Computed values

[mBEEF] Ti4S6TeSe [Cm, #8] (remark: doubtful: it includes the strain energy of another functional's geometry): energy of mixing from Ti2S3Se and Ti2S3Te in the Pm structure = 2.751 meV/atom